In the lab, WSe2 (P63/mmc) shows a band gap of 1.22 eV (indirect). With PBE0@PBE, we obtain for 3R-WSe₂ in R3m a calculated VBM–CBM gap of 2.08 eV.